compound	symmetry	system	functional	remark	result
Fr2PI5	I4mm	-	PET-MAD-S 1.6 (machine-learned potential)	-	Voigt–Reuss–Hill shear modulus 6.14 GPa; VRH Young's modulus 15.61 GPa; elastic tensor component C11 17.89 GPa; elastic tensor component C12 6.36 GPa; elastic tensor component C13 9.25 GPa; elastic tensor component C33 16.90 GPa
tetragonal BaAu₂Sn₂	I4/mmm, no. 139	+1.5% [110]/[001] shear strain	DFT (PBEsol)	without LO-TO splitting	highest-frequency Γ mode without LO–TO splitting 143 1/cm
BaMgAg2	R-3m	-	MACE-MPA-0 (machine-learned potential)	-	Voigt–Reuss–Hill shear modulus 14.71 GPa; VRH Young's modulus 36.91 GPa; elastic tensor component C11 57.64 GPa; elastic tensor component C12 21.90 GPa; elastic tensor component C13 9.76 GPa; elastic tensor component C33 36.85 GPa
monoclinic Ca₃PbTe₂Br₄	Pm, no. 6	-	DFT-LDA	-	calculated bandgap energy 2.38 eV